Calculations on hcp lutetium (-1.5% uniaxial deformation along [0001]) with PBE (remark: doubtful) yield an energy relative to the unstrained structure of 2.285 meV/atom.
With r2SCAN+D3(BJ), we obtain for trigonal AlP2N3 [P3m1, trigonal] (using the AlB2N3 cell parameters) a mean density of states in a window of roughly ±0.4 eV centred on E_F of 0.136 states/eV per atom.
Calculations on orthorhombic Ni2CuIn3 intermetallic [Cmmm, orthorhombic] with PBEsol yield a mean density of states in a window of roughly ±0.2 eV centred on E_F of 0.429 states/eV per atom.
Calculations on thortveitite-type yttrium disilicate (+1.5% isotropic strain within the (001) plane) with PBEsol yield a maximum first-shell Si–neighbour separation r_max of 1.648 Å and a lattice strain perpendicular to the (001) planes of -1.742 %.
Calculations on Mn3Ni2AgP3 [Amm2] with MACE-MPA-0 (machine-learned potential) yield a lowest optical-branch frequency at the BZ center (negative for an imaginary mode) of 76.53 cm^-1.
Calculations on tetragonal FePtNi3 intermetallic [I4mm, tetragonal] (-2% isotropic strain within the (001) plane) with PBE yield a lattice strain perpendicular to the (001) planes of 2.440 %.
Calculations on orthorhombic rubidium vanadium iron oxide RbVFeO6 [Imma, orthorhombic] with vdW-DF-C09 yield a net spin moment of 0.24 Bohr magnetons per atom.
Calculations on rhombohedral indium gallium aluminum oxide In2GaAlO6 [R3, rhombohedral] (-4.5% isotropic strain within the (0001) plane) with SevenNet-0 (machine-learned potential) yield an atomic volume of 10.5 Å^3/atom.
Calculations on monoclinic cobalt platinum palladium silicide CoPtPd2Si4 [Pm, monoclinic] with r²SCAN (remark: doubtful: it includes the strain energy of another functional's geometry) yield a ΔE_f of -0.55 eV atom⁻¹.
With PBEsol, we obtain for tetragonal rubidium copper magnesium fluoride RbCuMgF4 [P4/mmm, tetragonal] (remark: doubtful: the cell is unstable against strain in DFT) an elastic stiffness coefficient c11 of 108.9 GPa, an elastic stiffness coefficient c12 of 59.01 GPa, an elastic stiffness coefficient c13 of 1.65 GPa, an elastic stiffness coefficient c33 of 57.15 GPa and an elastic stiffness coefficient c44 of -19.52 GPa.
With PBEsol, we obtain for monoclinic Pb4SSeTe2 [C2/m, monoclinic] a calculated bandgap energy of 0.42 eV.
With PBEsol, we obtain for rhombohedral gallium aluminum oxide Ga3AlO6 [R32, rhombohedral] (ordered, space group R32, 50% unlike pairs) a ΔE_f of -2.22 eV atom⁻¹.
Calculations on orthorhombic GeTi2VO8 [Cmm2, orthorhombic] (using the HfTi2VO8 cell parameters) with PBE yield a net spin moment of 0.08 Bohr magnetons per atom.
With PBE+D3(BJ), we obtain for hexagonal tantalum tungsten sulfide TaWS4 [P-6m2, hexagonal] (-1.5% isotropic strain within the (0001) plane) a cell parameter a of 3.179 Å, a lattice parameter c of 12.07 Å, a theoretical density of 7.747 g/cm3, a ⟨d_NN⟩ of 2.426 Å, a min. Ta–1NN distance of 2.440 Å and a maximum first-shell Ta–neighbour separation r_max of 2.440 Å.
Calculations on cubic cesium mercury selenide Cs2HgSe [Fm-3m, cubic] (using the Cs2HgTe cell parameters) with vdW-DF-C09 yield a Poisson's ratio ν_H in the Hill approximation of 0.283, a longitudinal wave speed c_L in a polycrystal of 1.943 km s⁻¹, a polycrystalline transverse sound velocity of 1.069 km s⁻¹ and a Debye temperature derived from elastic moduli of 103.3 K.
With HSE06@PBE, we obtain for rhombohedral SnCN2 [R-3m, rhombohedral] a calculated E_g (direct) of 2.262 eV.
Calculations on monoclinic scandium indium aluminum nitride Sc2InAlN4 [C2/m, monoclinic] (shear strain of +6.75% between the [010] and [100] directions) with PBE yield a calculated E_g (direct) of 1.821 eV.
Calculations on monoclinic tantalum niobium phosphide TaNb2P3 [C2/m, monoclinic] with WC yield a mean density of states in a window of roughly ±0.4 eV centred on E_F of 0.600 states/eV per atom.
With PBE, we obtain for orthorhombic magnesium zinc oxide Mg2ZnO3 [Immm, orthorhombic] a lowest optical-branch frequency at the BZ center (negative for an imaginary mode) of 145.4 cm^-1 and an ε_∞ (isotropic average) of 3.812.
Calculations on B2NP [P-3m1] (at 1 GPa) with r2SCAN+rVV10 yield an atomic volume of 10.5 Å^3/atom.
With PBEsol, we obtain for inverse perovskite lithium barium hydride a Poisson's ratio ν_H in the Hill approximation of 0.119, a longitudinal wave speed c_L in a polycrystal of 4.995 km s⁻¹, a polycrystalline transverse sound velocity of 3.285 km s⁻¹ and a Debye temperature derived from elastic moduli of 462.8 K.
Calculations on monoclinic Pd2Pt2GeSi3 [Pm, monoclinic] with PBE (remark: doubtful: it includes the strain energy of another functional's geometry) yield a ΔE_f of -0.55 eV atom⁻¹.
With LDA, we obtain for tetragonal NbSrO2Se [P4/mmm, tetragonal] (at 15 GPa) (remark: doubtful) a mean density of states in a window of roughly ±0.2 eV centred on E_F of 0.261 states/eV per atom.
With MACE-MPA-0+D3(BJ) (machine-learned potential), we obtain for rhombohedral Mg2GeSiO6 [R3, rhombohedral] (-1.2% isotropic strain within the (0001) plane) an energy relative to the unstrained structure of 4.141 meV/atom and a mean in-plane stress (negative in compression) of -5.995 GPa.